First-principles data

We ran PBEsol on Al1 Au1 Cd2 Se4 [I4̄2m] and found that its elastic constant C33 is 72.86 GPa, its elastic constant C44 is 19.08 GPa, its Poisson's ratio (Hill average) is 0.378, its longitudinal speed of sound in a polycrystal is 3.637 km/s, its transverse speed of sound in a polycrystal is 1.609 km/s and its elastic Debye temperature is 182.8 K.
When Al2 Ga1 P1 Sb2 [P3m1] is calculated with LDA, the elastic constant C33 is 129.2 GPa, the elastic constant C44 is 32.75 GPa, the Poisson's ratio (Hill average) is 0.257, the Vickers hardness (empirical estimate) is 5.609 GPa, the longitudinal speed of sound in a polycrystal is 5.099 km/s and the transverse speed of sound in a polycrystal is 2.917 km/s.
When Se8 Sn3 Te1 [R3̄m] is calculated with rVV10, the elastic constant C33 is 31.57 GPa, the elastic constant C44 is 8.37 GPa and the Poisson's ratio (Hill average) is 0.292.
We ran r²SCAN on Hf2 N1 Ta1 Ti1 [P4/mmm] and found that its elastic constant C33 is 268.7 GPa, its elastic constant C44 is 121.1 GPa, its Drude plasma energy (mean over directions) is 4.384 eV, its Drude plasma energy (in the basal plane) is 4.426 eV, its Drude plasma energy (along c) is 4.300 eV and its resistivity times mean free path, ρλ (mean over directions) is 12.25 10⁻¹⁶ Ω m².
We ran PBEsol on La4 Li1 S8 Y1 [I4̄] and found that its elastic constant C33 is 129.8 GPa, its elastic constant C44 is 30.88 GPa, its highest zone-centre vibration of the computed cell is 295.3 cm⁻¹, its Poisson's ratio (Hill average) is 0.287, its longitudinal speed of sound in a polycrystal is 4.953 km/s and its transverse speed of sound in a polycrystal is 2.707 km/s.
When B1 Ga1 Mo2 [P6₃/mmc] is calculated with PBEsol, the elastic constant C33 is 264.6 GPa, the elastic constant C44 is 174.3 GPa, the Poisson's ratio (Hill average) is 0.284, the longitudinal speed of sound in a polycrystal is 6.400 km/s, the transverse speed of sound in a polycrystal is 3.515 km/s and the elastic Debye temperature is 492.2 K.
We ran PBEsol on Cl2 Cs1 Rb1 [P4/mmm] and found that its elastic constant C33 is 41.10 GPa, its elastic constant C44 is 8.10 GPa, its Poisson's ratio (Hill average) is 0.263, its longitudinal speed of sound in a polycrystal is 2.978 km/s, its transverse speed of sound in a polycrystal is 1.690 km/s and its elastic Debye temperature is 177.0 K.
When Ni1 Pt2 Ru5 [I4/mmm] is calculated with PBEsol, the elastic constant C33 is 457.6 GPa, the elastic constant C44 is 207.1 GPa, the Poisson's ratio (Hill average) is 0.275, the longitudinal speed of sound in a polycrystal is 6.033 km/s, the transverse speed of sound in a polycrystal is 3.359 km/s and the elastic Debye temperature is 468.6 K.
We ran r²SCAN on AlSiCN [P3m1] and found that its elastic constant C33 is 460.1 GPa, its elastic constant C44 is 127.8 GPa, its Poisson's ratio (Hill average) is 0.207, its Vickers hardness (empirical estimate) is 23.93 GPa, its longitudinal speed of sound in a polycrystal is 11.49 km/s and its transverse speed of sound in a polycrystal is 6.987 km/s.
When Ca1 Cd1 Cl2 H2 O2 [P3m1] is calculated with BEEF-vdW, the elastic constant C33 is 20.97 GPa, the elastic constant C44 is 6.81 GPa, the Poisson's ratio (Hill average) is 0.303, the longitudinal speed of sound in a polycrystal is 3.661 km/s, the transverse speed of sound in a polycrystal is 1.946 km/s and the elastic Debye temperature is 252.4 K.
When Al1 Cd1 O4 Sc1 [R3m] is calculated with PBEsol, the elastic constant C33 is 300.2 GPa, the elastic constant C44 is 16.06 GPa, the Poisson's ratio (Hill average) is 0.401, the longitudinal speed of sound in a polycrystal is 6.549 km/s, the transverse speed of sound in a polycrystal is 2.667 km/s and the elastic Debye temperature is 395.8 K.
When Ba1 Pt2 Zn2 [I4/mmm] is calculated with PBEsol, the elastic constant C33 is 132.1 GPa, the elastic constant C44 is 34.53 GPa, the Drude plasma energy (mean over directions) is 4.475 eV, the Drude plasma energy (in the basal plane) is 4.526 eV, the Drude plasma energy (along c) is 4.371 eV and the resistivity times mean free path, ρλ (mean over directions) is 16.31 10⁻¹⁶ Ω m².
When Ta2GeC [P63/mmc] is calculated with PBEsol, the elastic constant C33 is 317.4 GPa, the elastic constant C44 is 190.4 GPa, the Poisson's ratio (Hill average) is 0.289, the longitudinal speed of sound in a polycrystal is 5.295 km/s, the transverse speed of sound in a polycrystal is 2.882 km/s and the elastic Debye temperature is 397.8 K.
We ran PBEsol on Hf1 Nb1 Ru3 Ta1 [P4mm] and found that its elastic constant C33 is 302.8 GPa, its elastic constant C44 is 84.39 GPa, its Drude plasma energy (mean over directions) is 4.504 eV, its Drude plasma energy (in the basal plane) is 4.389 eV, its Drude plasma energy (along c) is 4.724 eV and its resistivity times mean free path, ρλ (mean over directions) is 9.885 10⁻¹⁶ Ω m².
We ran vdW-DF-C09 on Au1 La2 Li1 O2 Se2 [P4̄m2] and found that its elastic constant C33 is 83.59 GPa, its elastic constant C44 is 19.29 GPa, its Poisson's ratio (Hill average) is 0.326, its longitudinal speed of sound in a polycrystal is 3.946 km/s, its transverse speed of sound in a polycrystal is 2.005 km/s and its elastic Debye temperature is 250.8 K.
We ran PBEsol on delafossite AgAlO₂ [R3̄m] (at 3 GPa) and found that its elastic constant C33 is 531.3 GPa, its elastic constant C44 is 18.93 GPa and its Poisson's ratio (Hill average) is 0.342.
We ran PBEsol on As1 Au1 La1 [P6₃/mmc] and found that its elastic constant C33 is 104.5 GPa, its elastic constant C44 is 44.53 GPa, its Poisson's ratio (Hill average) is 0.305, its longitudinal speed of sound in a polycrystal is 3.883 km/s, its transverse speed of sound in a polycrystal is 2.058 km/s and its elastic Debye temperature is 240.5 K.
We ran HSE06 on Ni1 Si1 Ti1 [P6₃mc] and found that its elastic constant C33 is 269.4 GPa, its elastic constant C44 is 117.9 GPa, its Poisson's ratio (Hill average) is 0.241, its longitudinal speed of sound in a polycrystal is 7.593 km/s, its transverse speed of sound in a polycrystal is 4.435 km/s and its elastic Debye temperature is 620.4 K.
We ran PBEsol on CaB2GeO6 [R-3] and found that its elastic constant C33 is 157.4 GPa, its elastic constant C44 is 51.62 GPa, its Poisson's ratio (Hill average) is 0.279, its longitudinal speed of sound in a polycrystal is 7.772 km/s, its transverse speed of sound in a polycrystal is 4.303 km/s and its elastic Debye temperature is 662.5 K.
We ran PBEsol on Al5 Ta1 Ti2 [I4/mmm] and found that its elastic constant C33 is 208.3 GPa, its elastic constant C44 is 109.3 GPa, its Poisson's ratio (Hill average) is 0.242, its longitudinal speed of sound in a polycrystal is 6.559 km/s, its transverse speed of sound in a polycrystal is 3.824 km/s and its elastic Debye temperature is 504.8 K.
When N5 Nb3 Ta2 [P6̄m2] is calculated with PBEsol, the elastic constant C33 is 826.6 GPa, the elastic constant C44 is 242.5 GPa, the Poisson's ratio (Hill average) is 0.220, the longitudinal speed of sound in a polycrystal is 7.760 km/s, the transverse speed of sound in a polycrystal is 4.651 km/s and the elastic Debye temperature is 696.4 K.
We ran PBEsol on Ga3 Ir2 [P3̄m1] and found that its elastic constant C33 is 322.5 GPa, its elastic constant C44 is 44.23 GPa, its Poisson's ratio (Hill average) is 0.360, its longitudinal speed of sound in a polycrystal is 4.555 km/s, its transverse speed of sound in a polycrystal is 2.133 km/s and its elastic Debye temperature is 285.9 K.
We ran HSE12 on As1 Ca4 Sb1 [P4/mmm] and found that its elastic constant C33 is 90.34 GPa, its elastic constant C44 is 17.16 GPa, its Poisson's ratio (Hill average) is 0.244, its longitudinal speed of sound in a polycrystal is 4.734 km/s, its transverse speed of sound in a polycrystal is 2.754 km/s and its elastic Debye temperature is 289.7 K.
We ran BEEF-vdW on B1 I1 N2 Sr2 [R3̄m] and found that its elastic constant C33 is 67.91 GPa, its elastic constant C44 is 9.86 GPa, its Poisson's ratio (Hill average) is 0.326, its longitudinal speed of sound in a polycrystal is 3.979 km/s, its transverse speed of sound in a polycrystal is 2.022 km/s and its elastic Debye temperature is 232.9 K.
We ran PBEsol on Ag3 Mg2 Ni1 [R3̄m] and found that its elastic constant C33 is 148.2 GPa, its elastic constant C44 is 30.11 GPa, its Poisson's ratio (Hill average) is 0.337, its longitudinal speed of sound in a polycrystal is 4.515 km/s, its transverse speed of sound in a polycrystal is 2.238 km/s and its elastic Debye temperature is 289.6 K.
When As1 P1 S6 Ti1 [R3] is calculated with rVV10, the elastic constant C33 is 32.79 GPa, the elastic constant C44 is 7.73 GPa, the highest zone-centre vibration of the computed cell is 516.2 cm⁻¹, the energy of mixing from TiP2S6 and TiAs2S6 in the R3 structure is 5.043 meV/atom and the Poisson's ratio (Hill average) is 0.237.
When Ge2 S3 Se1 [P3̄m1] is calculated with rVV10, the elastic constant C33 is 34.75 GPa, the elastic constant C44 is 9.17 GPa and the Poisson's ratio (Hill average) is 0.274.
We ran PBEsol on F8 Hf1 Th1 [I4̄m2] and found that its elastic constant C33 is 43.08 GPa, its elastic constant C44 is 15.64 GPa, its Poisson's ratio (Hill average) is 0.324, its longitudinal speed of sound in a polycrystal is 3.752 km/s, its transverse speed of sound in a polycrystal is 1.913 km/s and its elastic Debye temperature is 264.8 K.
We ran PBEsol on Ga2 Hf2 Mo1 V1 [P4̄m2] and found that its elastic constant C33 is 301.8 GPa, its elastic constant C44 is 96.81 GPa and its Poisson's ratio (Hill average) is 0.344.
When Mo1 Te4 Ti1 [P6̄m2] is calculated with rVV10, the elastic constant C33 is 46.32 GPa, the elastic constant C44 is 11.27 GPa and the Poisson's ratio (Hill average) is 0.281.
When TaGa2Al [I-4m2] is calculated with HSE06, the elastic constant C33 is 302.3 GPa, the elastic constant C44 is 97.67 GPa, the Poisson's ratio (Hill average) is 0.206, the longitudinal speed of sound in a polycrystal is 5.564 km/s, the transverse speed of sound in a polycrystal is 3.386 km/s and the elastic Debye temperature is 445.4 K.
When C1 Cu2 N1 V4 [P3̄m1] is calculated with PBEsol, the elastic constant C33 is 306.0 GPa, the elastic constant C44 is 63.22 GPa, the Poisson's ratio (Hill average) is 0.321, the longitudinal speed of sound in a polycrystal is 6.734 km/s, the transverse speed of sound in a polycrystal is 3.456 km/s and the elastic Debye temperature is 517.8 K.